## Ag2CuAl (space group P4mm, tetragonal), (110) surface, film 6.4 angstroms in thickness
HSE results
calculated bandgap: 0.0 eV

## diindium selenide (In2Se), (001) surface slab, approximately 9 Å thick, with Li on the outermost In sites
HSE results
calculated bandgap: 0.0 eV

## Pb6SnTe7 (space group R-3), Cl substituting for Te (next to 5 Pb and 1 Sn), 1 in 14
r²SCAN results
remark: doubtful
substitution energy: -0.5 eV

## W2SeTe3 (space group Pmc21), sheet, 3 layers
TASK results
remark: doubtful
E_vac − E_CBM: 3.1 eV

## Mo3PtSe4Te4 (space group R3m, rhombohedral)
GGA-PBEsol results
near-Fermi-level density of states (DOS, window half-width ≈ 0.4 eV): 0.374 states/eV per atom

## Cs2HfCl4Br2 (space group C2/m, monoclinic), (100) surface, film 12.7 angstroms in thickness
r2SCAN+SOC results
ionization potential: 6.4 eV

## GST-124 (GeSb2Te4) (space group Pbam, orthorhombic), two-dimensional crystal, thickness 1 layer
rev-vdW-DF2 results
ionization potential: 4.4 eV

## PtSSe (space group P3m1)
LDA results
near-Fermi-level density of states (DOS, window half-width ≈ 0.4 eV): 0.164 states/eV per atom